DFT (LDA) run on monoclinic Sn₄Cd₂Se₃Te₃ in P2/m, under an applied pressure of 2 GPa finished: volume per atom = 25.9 Å3/atom